Computed values

[DFT (PBEsol)] C (space group Fd-3m), Ir on C's site, charge +1 (remark: from a small supercell, whose images affect the defect strongly): distance between Ir and its 4 nearest C neighbours = 1.83 angstrom, harmonic iridium–carbon stretch constant for the 4 closest carbon atoms = 34.2 eV/Å²
[DFT (r2SCAN)] 3C-silicon carbide, Ir_{Si} center, q = +1: distance between Ir and its 4 nearest C neighbours = 1.99 angstrom, harmonic iridium–carbon stretch constant for the 4 closest carbon atoms = 11.4 eV/Å²